[r2SCAN] Ir5Bi (C2/m): mass per unit volume = 18.24 g/cm^3, E_compound − E_competing phases = 56 meV/atom, E_coh per atom = 6.28 eV/atom, density of states at the Fermi level = 0.84 per eV per atom
[r2SCAN+rVV10] CuAlSn2O6 (C2/m): mass per unit volume = 6.10 g/cm^3, E_compound − E_competing phases = 74 meV/atom, E_coh per atom = 5.22 eV/atom
[r2SCAN+rVV10] Co2Al2S5 (I-4m2): mass per unit volume = 3.53 g/cm^3, E_compound − E_competing phases = 33 meV/atom, E_coh per atom = 4.55 eV/atom
[r2SCAN+rVV10] antifluorite Be2C: mass per unit volume = 2.46 g/cm^3, E_compound − E_competing phases = -282 meV/atom, E_coh per atom = 5.45 eV/atom [experiment: density 2.42 g/cm³, cohesive energy 5.12 eV per atom (cubic, atomization energy from thermochemical data at 298 K)]
[r2SCAN] α-NaVO3 (C2/c): mass per unit volume = 2.92 g/cm^3, E_coh per atom = 5.36 eV/atom [experiment: density 2.91 g/cm³ (α, monoclinic, single crystal, calculated from measured cell, X-ray density)]
[r2SCAN+U+rVV10] CuO (Pbcm): mass per unit volume = 6.66 g/cm^3, E_compound − E_competing phases = 24 meV/atom [experiment: CuO (monoclinic, C2/c): density 6.45 g/cm³ (293 K)]
[r2SCAN] Mn3Rh3Si2B (P-62m): mass per unit volume = 7.93 g/cm^3, E_compound − E_competing phases = 70 meV/atom, E_coh per atom = 5.22 eV/atom, density of states at the Fermi level = 0.36 per eV per atom
[r2SCAN] ordered Sc0.4Ga0.6N (P2/m): mass per unit volume = 5.34 g/cm^3, E_compound − E_competing phases = 208 meV/atom, E_coh per atom = 5.11 eV/atom
[r2SCAN] La3MoO6 (P-1): mass per unit volume = 5.98 g/cm^3, E_compound − E_competing phases = 69 meV/atom
[r2SCAN+rVV10] SnOS (Pca21): mass per unit volume = 4.85 g/cm^3, E_compound − E_competing phases = 367 meV/atom, E_coh per atom = 4.00 eV/atom [experiment: SnOS (phase not stated): density 5.31 g/cm³ (experimental, not X-ray)]
[r2SCAN] Co2SiB (P21): mass per unit volume = 6.97 g/cm^3, E_compound − E_competing phases = 189 meV/atom, E_coh per atom = 5.27 eV/atom, density of states at the Fermi level = 0.15 per eV per atom
[r2SCAN] Ho2Rh3Ge5 (Ibam): mass per unit volume = 9.46 g/cm^3, E_compound − E_competing phases = 4 meV/atom, density of states at the Fermi level = 0.42 per eV per atom
[r2SCAN+rVV10] B2O2S (P21/m): mass per unit volume = 1.75 g/cm^3, E_compound − E_competing phases = 43 meV/atom, E_coh per atom = 6.11 eV/atom
[r2SCAN] La2V2Ge3 (Pm): mass per unit volume = 6.57 g/cm^3, E_compound − E_competing phases = 37 meV/atom, E_coh per atom = 4.80 eV/atom, density of states at the Fermi level = 0.57 per eV per atom
[r2SCAN+rVV10] RbAgPdSe2 (P21/m): mass per unit volume = 6.14 g/cm^3, E_compound − E_competing phases = 84 meV/atom, E_coh per atom = 3.38 eV/atom
[r2SCAN] cubic CsSnBr3 (Pm-3m): mass per unit volume = 4.13 g/cm^3, E_compound − E_competing phases = -2 meV/atom, E_coh per atom = 2.94 eV/atom
[r2SCAN+rVV10] ScB3S6 (P321): mass per unit volume = 1.99 g/cm^3, E_compound − E_competing phases = 85 meV/atom, E_coh per atom = 4.99 eV/atom
[r2SCAN+U] Y2Ni2O5 (P21/m): mass per unit volume = 5.60 g/cm^3, E_compound − E_competing phases = 72 meV/atom
[r2SCAN+rVV10] NbAsO3 (P-1): mass per unit volume = 5.05 g/cm^3, E_compound − E_competing phases = 48 meV/atom, E_coh per atom = 5.90 eV/atom, density of states at the Fermi level = 0.04 per eV per atom
[r2SCAN] TaVGe2 (P21), spin polarisation off: mass per unit volume = 10.08 g/cm^3, E_coh per atom = 5.36 eV/atom, density of states at the Fermi level = 0.392 per eV per atom
[r2SCAN] KNa2Sc2TiSe6 (P-1): mass per unit volume = 4.12 g/cm^3, E_compound − E_competing phases = 13 meV/atom, E_coh per atom = 4.27 eV/atom, density of states at the Fermi level = 0.10 per eV per atom
[r2SCAN+rVV10] PrZrCl7 (Pc): mass per unit volume = 3.19 g/cm^3, E_compound − E_competing phases = 29 meV/atom
[r2SCAN] SrLa3SbSe4 (P21/m): mass per unit volume = 5.67 g/cm^3, E_compound − E_competing phases = 42 meV/atom, E_coh per atom = 5.05 eV/atom, density of states at the Fermi level = 0.02 per eV per atom
[r2SCAN] ScGeO2(BO3) (P-1): mass per unit volume = 3.74 g/cm^3, E_compound − E_competing phases = 78 meV/atom, E_coh per atom = 6.19 eV/atom